Simulation summary

crystal	system	theory	remark	lowest-formation-energy charge state with the Fermi level at the valence band edge of 4H-SiC [e]	equilibrium defect charge with EF aligned to the bottom of the conduction band of 4H-SiC [e]
O vacancy with added F near the interface of SiO2 on the polar faces of 4H-SiC (model 3)	0.8 Å into the amorphous SiO2 from interface 1, the Si face, (0001), of 4H-SiC against SiO2	r2SCAN	one site in one model; shallow levels aren't counted; the passivant doesn't stay bonded at the defect; its depth differs with its charge	1	-1